r2SCAN predicts that a Ga atom (neighbours O at 1.90, 1.92, 1.94, 1.95 and 2.02 Å; H at 2.07 Å; nearest metal Ga at 2.90 Å; 2.07 Å from the defect) at interstitial H (charge 0; as H on metal; nearest metals Ga at 2.1 Å, Ga at 2.1 Å, Ga at 2.6 Å, Ga at 3.0 Å and Ga at 3.1 Å) in a-InGaO (In:Ga = 1:5) (remark: a learned potential made the glass; this method's Ga and In couplings were 30 to 70% too small in two measured radicals; the isotropic part lacks core polarization; this form is never the stable one in HSE06) has an A_iso(⁶⁹Ga) of -131 MHz, a gallium-69 principal hyperfine value of least magnitude of -116 MHz, an intermediate-magnitude principal value of the ⁶⁹Ga hyperfine tensor of -137 MHz and a principal value of A(⁶⁹Ga) with the largest magnitude of -140 MHz. r2SCAN+rVV10 predicts that (dimethylamino)trimethylsilane adsorbed on a-SiO₂ in the dried state (surface concentration of free OH: 1.4/nm²) with Si sites that are strained and exposed (supercell area of 1.45 nm²) (remark: one patch of a glass that a learned potential made; the slab has a lower form) has a shortest N–Si distance between the molecule and the surface (N in the molecule, Si in the surface) of 1.94 Å, a relative lengthening of the molecule's most elongated Si-N bond upon adsorption of 7 % and a net molecular charge in the adsorbed state (Bader partitioning) of 0.09 e. HSE06 on r2SCAN geometries gives a Zn atom (bonded to 4 O; to 5 O without the defect; 2.77 Å from the defect) at an O vacancy holding two H (charge +2; as one H on metal and a hydroxyl; the missing O was bonded to 3 In and 1 Ga; nearest metals In at 2.1 Å, In at 2.2 Å, Ga at 2.3 Å, In at 2.4 Å and Ga at 3.4 Å) in amorphous form of InGaZnO₄ (remark: such values missed their lab check; a learned potential made the glass) a ⁶⁷Zn quadrupole coupling constant (C_Q) of -18.7 MHz. rev-vdW-DF2 predicts that the reaction Ir(MeCp)(cod)* + O* → Ir(cyclo[C(CH2)CHCHCHCH])(cod)* + OH* on Ir(211) (cod: 1,5-cyclooctadiene) (remark: this method missed its lab check) has an activation barrier with respect to the separately adsorbed reactants of 1.48 eV.